Calculated properties

Q: What does r2SCAN meta-GGA give for NiEr2BaO5 in Immm?
A: The computed band gap Eg is 1.2 eV.

Q: What does HSE06 hybrid DFT give for Ir2SrSi2 in P4/nmm?
A: The computed band gap Eg is 0.0 eV.

Q: What does PBEsol+DMFT give for the (100) Nb3Ge2 surface in P4/mbm (thickness t = 3.4 Å)?
A: The computed band gap Eg is 0.0 eV.

Q: What does HSE06 hybrid DFT give for the (100) AlGa2CuSr surface in I-4m2 (thickness t = 6.3 Å)?
A: The computed band gap Eg is 0.0 eV.

Q: What does r2SCANh give for GaAlCuLiSe4 in I-4?
A: The computed band gap Eg is 2.0 eV.

Q: What does HISS give for Ni6PtMo in Fmmm?
A: The computed band gap Eg is 0.0 eV.

Q: What does HSE06 hybrid DFT give for the (100) UNa2O4 surface in Pbam (thickness t = 11.4 Å)?
A: The computed band gap Eg is 3.6 eV.

Task: estimate the HSE06 hybrid DFT result for a (010) film of Y2ScRh3 (about 14 Å thick ({110} on the underlying cubic axes), with Co for the outermost Rh).
Answer: computed band gap Eg 0.0 eV

Q: What does r2SCAN meta-GGA give for SrBa3Po4 in Pm-3m?
A: The computed band gap Eg is 1.9 eV.

Q: What does r2SCAN+rVV10 give for the (11-20) GaB3N3P surface in P3m1 (thickness t = 5.8 Å)?
A: The computed band gap Eg is 1.2 eV.

Task: estimate the HSE06 hybrid DFT result for Pb8Se3S5 in P2/m.
Answer: computed band gap Eg 0.8 eV

Task: estimate the HSE06 hybrid DFT result for Al3AgLa3Ge2 in P-62m.
Answer: computed band gap Eg 0.0 eV

Task: estimate the HSE06 hybrid DFT result for AlIn4AsSb4 in Imm2.
Answer: computed band gap Eg 0.5 eV

Task: estimate the MS2 result for PtNiMg4S8 in C2/m.
Answer: computed band gap Eg 0.0 eV

Task: estimate the HSE12s result for the (110) Ga2Co3V surface in P4/mmm (thickness t = 7.6 Å).
Answer: computed band gap Eg 0.0 eV

Q: What does HSE06 hybrid DFT give for the (11-20) Ta3HfC2As2 surface in P3m1 (thickness t = 8.3 Å)?
A: The computed band gap Eg is 0.0 eV.

Q: What does DFT-LDA give for the (100) surface of AgCd2AlSe4 in I-42m (9.0 Å film)?
A: The computed band gap Eg is 0.8 eV.

Q: What does PBEsol+DMFT give for MgNi5P2 in Immm?
A: The computed band gap Eg is 0.0 eV.

Task: estimate the HISS result for RhMoP in Pnma.
Answer: computed band gap Eg 0.0 eV

Task: estimate the HSE06+D3 result for Bi2TeSe3Cl8 in P1.
Answer: computed band gap Eg 1.9 eV

Q: What does HSE06 hybrid DFT give for a film with its surfaces parallel to the (100) planes of Sn4Rh3 (approx. thickness 12 Å, Ni instead of the outermost Rh)?
A: The computed band gap Eg is 0.0 eV.

Task: estimate the HSE03 result for the (11-20) PtCo2Te6 surface in P-31m (thickness t = 10.0 Å).
Answer: computed band gap Eg 0.0 eV

Task: estimate the PBEsol+DMFT result for Nb9Ta2 in C2/m.
Answer: computed band gap Eg 0.0 eV

Q: What does HSE06 hybrid DFT give for Sn2Pb2S3Te in P-1?
A: The computed band gap Eg is 0.3 eV.

Task: estimate the HISS+SOC result for the (10-10) Pb6STe5 surface in P-3m1 (thickness t = 7.8 Å).
Answer: computed band gap Eg 0.9 eV

Q: What does PBEsol+DMFT give for the (11-20) surface of Co3Zn in P-6m2 (5.0 Å film)?
A: The computed band gap Eg is 0.0 eV.

Task: estimate the HSE12s result for NiCu3Co in Cm (remark: doubtful: it relaxed to a cell whose proportions differ from the given one's by over 8%).
Answer: computed band gap Eg 0.0 eV

Task: estimate the HISS+SOC result for the (110) AuPdCa2 surface in Fm-3m (thickness t = 5.0 Å).
Answer: computed band gap Eg 0.0 eV

Task: estimate the HSE06 hybrid DFT result for IrMnCrSi in F-43m (remark: doubtful).
Answer: computed band gap Eg 0.0 eV

Task: estimate the HISS result for the (10-11) ilmenite-type TiZnO3 surface (thickness t = 8.4 Å).
Answer: computed band gap Eg 5.3 eV
As measured, bulk TiZnO3 (R-3) has a band gap of 3.06 eV.

Task: estimate the HSE06 hybrid DFT result for Cu6Ca3As3SbP2 in P31m.
Answer: computed band gap Eg 0.0 eV

Q: What does rVV10 give for a sheet of ScSbSe2Te in Cm (1 layer)?
A: The computed band gap Eg is 0.7 eV.